formula, case, functional, remark, solute segregation energy to the lowest-energy site from a substitutional site in bulk Ru (negative if bound) [eV]
P at the (11-21)[1-100] symmetric tilt grain boundary in hcp Ru, one solute atom per 0.84 nm², RPBE, the same calculation in r2SCAN missed its lab check, -1.10